Task: estimate the rev-vdW-DF2 result for interstitial N beneath the Si-terminated C49-TiSi2(021) surface (axes a < c < b, the most weakly bound atom of an adsorbed layer of 4.9 N atoms/nm² (4 per cell), with the others left on the surface, most stable site 2.37 to 4.73 Å deep) (remark: the real surface would probably be partly covered by its own adatoms).
Answer: N height above the topmost atoms of the clean surface -4.26 Å, distance between N and the closest Si atom 1.85 Å, distance between N and the closest Ti atom 2.01 Å, d(N–N) to the nearest other atom of the adlayer 4.81 Å and Bader charge on N -2.19 e